DFT results

Task: estimate the PBE result for Hf (Pm-3n).
Answer: energy of formation 0.2 eV per atom

Task: estimate the vdW-DF-cx result for rhombohedral MgPtO₃ (R3c).
Answer: energy of formation -1.5 eV per atom